Simulation summary

| crystal | symmetry | method | result |
|---|---|---|---|
| KCsPF6 | P3m1, trigonal | GGA-PBEsol | crystallographic density Dx 3.250 g cm⁻³; mean nearest-neighbour distance 2.028 Å; lattice parameter a 5.854 Å; average distance from the P site to its 6 nearest neighbors 1.790 Å |
| LaSbO4 | C2/c, monoclinic | GGA-PBEsol | crystallographic density Dx 6.384 g cm⁻³; mean nearest-neighbour distance 1.995 Å; lattice parameter a 7.550 Å; b 11.59 Å; unit cell dimension c 5.336 Å; ∠(a, c) of the conventional cell 133.6 deg |
| Ag-Hf-Zn compound AgHfZn4 | P6/mmm, hexagonal | r²SCAN | crystallographic density Dx 9.523 g cm⁻³; mean nearest-neighbour distance 2.615 Å; lattice parameter a 4.287 Å; unit cell dimension c 6.001 Å; average distance from the Ag site to its 14 nearest neighbors 2.915 Å |
| CaPdTe | P-6m2 | GGA-PBEsol | crystallographic density Dx 6.390 g cm⁻³; mean nearest-neighbour distance 2.832 Å; lattice parameter a 4.501 Å; unit cell dimension c 4.060 Å; average distance from the Ca site to its 12 nearest neighbors 3.298 Å |
| Ti-Zr-Zn compound Ti2ZrZn | P4mm, tetragonal | r²SCAN | crystallographic density Dx 5.859 g cm⁻³; mean nearest-neighbour distance 2.815 Å; lattice parameter a 3.043 Å; unit cell dimension c 7.724 Å; average distance from the Ti site to its first coordination shell 2.958 Å |
| VSeTe | C2/m | GGA-PBEsol | crystallographic density Dx 6.411 g cm⁻³; mean nearest-neighbour distance 2.532 Å; lattice parameter a 14.39 Å; b 3.377 Å; unit cell dimension c 5.882 Å; ∠(a, c) of the conventional cell 111.0 deg |
| Bi4O4TeSe | Cmmm, orthorhombic | GGA-PBEsol | crystallographic density Dx 9.615 g cm⁻³; mean nearest-neighbour distance 2.527 Å; lattice parameter a 5.550 Å; b 12.40 Å; unit cell dimension c 5.551 Å; average bond length from Se to its 20 closest atoms 3.587 Å |
| HfZrO4 | P21/m | GGA-PBEsol | crystallographic density Dx 4.451 g cm⁻³; mean nearest-neighbour distance 1.983 Å; lattice parameter a 6.457 Å; b 3.992 Å; unit cell dimension c 9.661 Å; ∠(a, c) of the conventional cell 90.00 deg |
| CdCaSrTeO6 | Cm, monoclinic | r²SCAN | crystallographic density Dx 5.750 g cm⁻³; mean nearest-neighbour distance 2.055 Å; lattice parameter a 9.837 Å; b 5.716 Å; unit cell dimension c 5.762 Å; ∠(a, c) of the conventional cell 124.3 deg |
| ruthenium molybdenum nitride (Ru3Mo3N4) | P4mm, tetragonal | GGA-PBEsol | crystallographic density Dx 9.775 g cm⁻³; mean nearest-neighbour distance 2.044 Å; lattice parameter a 2.917 Å; unit cell dimension c 12.92 Å; average distance from the Ru site to its 5 nearest neighbors 2.157 Å |
| Ga2CuLiSe2S2 | C2, monoclinic | HSE | crystallographic density Dx 4.279 g cm⁻³; mean nearest-neighbour distance 2.347 Å; lattice parameter a 7.839 Å; b 10.75 Å; unit cell dimension c 5.529 Å; ∠(a, c) of the conventional cell 134.0 deg |
| MgCd2Te3 | Cmc21 | HSE | crystallographic density Dx 5.023 g cm⁻³; mean nearest-neighbour distance 2.811 Å; lattice parameter a 13.84 Å; b 7.990 Å; unit cell dimension c 7.556 Å; average distance from the Cd site to its 4 nearest neighbors 2.843 Å |